Hf4CoBi2 (C2/c), Co-site Ir (IrCo), 1 in every 4 substituted / GGA-PBEsol / electronic density of states near the Fermi level (within about 0.4 eV) 0.738 states/eV per atom
Mg6Pd5Sn (Immm) / r2SCAN meta-GGA / electronic density of states near the Fermi level (within about 0.4 eV) 0.316 states/eV per atom
Ba4ScNb3O12 (Im-3m), neutral B interstitial defect (B_i), supercell of 40 atoms / GGA-PBEsol / electronic density of states near the Fermi level (within about 0.4 eV) 0.194 states/eV per atom
TbNi4Au (F-43m), neutral Ni-on-Au antisite defect (NiAu), supercell of 24 atoms / HSE06 hybrid DFT / electronic density of states near the Fermi level (within about 0.4 eV) 0.344 states/eV per atom / spin polarisation near the Fermi level -47.49 % / total magnetization of the cell 31.35 μB / maximum local spin moment 5.903 μB
SrRu2IrGa4 (R-3m) / rev-vdW-DF2 / electronic density of states near the Fermi level (within about 0.4 eV) 0.527 states/eV per atom
H-phase Ti2AlC, Ti-site Bi (BiTi), 1 in every 16 substituted / r2SCAN meta-GGA / electronic density of states near the Fermi level (within about 0.4 eV) 0.390 states/eV per atom
ScFe5Ga7 (Cm), neutral Fe vacancy (VFe) (next to 4 Fe and 6 Ga), supercell of 26 atoms / r2SCAN+rVV10 / electronic density of states near the Fermi level (within about 0.4 eV) 0.437 states/eV per atom / spin polarisation near the Fermi level -21.81 % / total magnetization of the cell 20.77 μB / maximum local spin moment 2.705 μB
Ta2Ni2GeSi (Pmc21), Si-site Ga (GaSi), 1 in every 4 substituted / r2SCAN meta-GGA / electronic density of states near the Fermi level (within about 0.4 eV) 0.551 states/eV per atom
PtCoO2 (R-3m), Lu substituting for Pt, 1 in 7 / GGA-PBEsol / electronic density of states near the Fermi level (within about 0.4 eV) 0.289 states/eV per atom
L12-ordered CoPt3, Co-site Re (ReCo), 1 in every 8 substituted / DFT-LDA / electronic density of states near the Fermi level (within about 0.4 eV) 1.383 states/eV per atom / spin polarisation near the Fermi level -37.71 % / total magnetization of the cell 17.85 μB / maximum local spin moment 1.895 μB
AuAl (P63/mcm) / HSE06 hybrid DFT / electronic density of states near the Fermi level (within about 0.4 eV) 0.167 states/eV per atom
ZnVAlO4 (Imma), vanadium-site Mg (Mg_V), 1 in every 4 substituted / GGA-PBEsol / electronic density of states near the Fermi level (within about 0.4 eV) 0.305 states/eV per atom / spin polarisation near the Fermi level 99.20 % / total magnetization of the cell 5 μB / maximum local spin moment 1.439 μB
Nb4Sn3 (I4/mmm), neutral Sn-on-Nb antisite (14-fold site), 35-atom cell / r2SCAN meta-GGA / electronic density of states near the Fermi level (within about 0.4 eV) 0.502 states/eV per atom
HfN (P63/mmc), O substituting for N, 1 in 24 / HSE06 hybrid DFT / electronic density of states near the Fermi level (within about 0.4 eV) 0.204 states/eV per atom
In6Se3S5 (R3m) / r2SCAN+SOC / electronic density of states near the Fermi level (within about 0.4 eV) 0.323 states/eV per atom
Ca2Zn3Ga4Sn (P-4m2), neutral Ga vacancy (site 2 of 3), 30-atom cell / AM05 / electronic density of states near the Fermi level (within about 0.4 eV) 0.302 states/eV per atom